DFT results

According to r2SCAN, O5 Rb4 Rh1 in I4 has a NN Rh–O separation of 1.83 Å and a NN Rb–O separation of 2.73 Å.
At the r2SCAN level, the 119Sn Mössbauer spectrum of InSn3 in I4/mmm shows a mean IS (vs. CaSnO$_3$ or SnO$_2$) of 2.91 mm/s.
At the r²SCAN+U+rVV10 level, Br5 Cu1 Tl1 in C2/c shows an average Bader volume of Tl of 22.0 Å^3, an average Bader volume of Cu of 12.3 Å^3 and an average Bader volume of Br of 36.7 Å^3.
At the r2SCAN level, Cu1 Nd1 O1 Se1 in P4/nmm shows a NN Nd–O separation of 2.33 Å and a NN Cu–Se separation of 2.51 Å.